Formula; Symmetry; System; Functional; Result; observed
Pb4SnSe2Te3; R3m; -; r2SCAN0; computed min. direct gap 1.257 eV; -
WVS3Se; P3m1; -; r2SCAN-L; "near-Fermi-level density of states (DOS, window half-width ≈ 0.2 eV) 0.253 states/eV per atom; near-EF spin polarization -70.46 %; highest spin moment of any atom 0.907 Bohr magnetons"; -
Te₄Sb₃AsBr₄; Cm, no. 8; -; r2SCAN+D3(BJ); electron effective mass m* 0.46 mₑ; -
Lu2Nb2S3O5; P1; -; r2SCAN meta-GGA; "ρ 6.293 g/cm³; mean NN distance 2.083 Å; lattice parameter a 5.354 Å; b 6.022 Å; lattice parameter c 6.505 Å; mean O NN distance 1.929 Å"; -
InAgSiSe₄; I4̄, no. 82; -; PET-MAD-S 1.6 (machine-learned potential); minimum optical phonon frequency ω_min at the Γ point (imaginary modes negative) 41.12 cm^-1; -
ZnCd5S4Te2; P1; -; DD-r2SCANH; computed bandgap 1.6 eV; -
elemental rhodium; P6₃/mmc, no. 194; -; DFT-LDA; computed bandgap 0.0 eV; Rh (phase not stated): band gap 0 eV (a metal, no gap)
titanium monosilicide; P4/mmm, no. 123; keeping the TiAl lattice; HSE06 hybrid DFT; near-Fermi-level density of states (DOS, window half-width ≈ 0.2 eV) 0.405 states/eV per atom; -